First-principles data

crystal & space group & system & theory & result \\
\hline
anti-K2NiF4-type Bi$_{2}$Ca$_{4}$O & - & +1.5% uniaxial strain along [100] & HSE06 hybrid DFT & computed band gap 1.4 eV \\
Cu$_{3}$PtRh$_{3}$ & R3m & - & SevenNet-l3i5 (machine-learned potential) & formation energy 0.0 eV per atom \\
Co$_{2}$FeHf$_{2}$ & Immm & - & SevenNet-l3i5 (machine-learned potential) & lowest optical phonon at the zone centre (negative if imaginary) 81.51 cm⁻¹ \\
ScGe3S6H3 & R3m & - & DFT (PBEsol) & volume 22 Å³ per atom \\